| Crystal | System | Method | Number of spin-up minus spin-down electrons with the atoms 0.3 Å apart | Number of spin-up minus spin-down electrons with the atoms 0.35 Å apart | Number of spin-up minus spin-down electrons with the atoms 0.4 Å apart | Number of spin-up minus spin-down electrons with the atoms 0.45 Å apart | Number of spin-up minus spin-down electrons with the atoms 0.5 Å apart | Number of spin-up minus spin-down electrons with the atoms 0.6 Å apart |
|---|---|---|---|---|---|---|---|---|
| pair of neutral Fe and Sb atoms in vacuum | lowest-energy state found, separate α and β spatial orbitals | scalar-relativistic r2SCAN | 1 | 3 | 1 | 3 | 3 | 3 |